Simulation summary

formula; space group; theory; G-modulus [GPa]; E-modulus [GPa]
Mg4ZnIn3; P4/mmm; r²SCAN+rVV10; 21; 56
K3LiAu8; R3m; r²SCAN; 20; 54
Ti4TaC4; I4/m; r²SCAN+rVV10; 163; 396
Y4IrCd; F-43m; r²SCAN; 28; 72